TiCu7Al5 (C2), Zn substituting for Al (next to 6 Cu), 1 in 10; HSE; ΔE_sub 0.56 eV
In6GaAs2Sb5 (Cm, no. 8), neutral antimony antisite on the arsenic site (next to 1 Ga and 3 In), 42-atom cell, μi = μi(pure element); SOGGA (remark: doubtful: it includes the strain energy of another functional's geometry); formation enthalpy 0.16 eV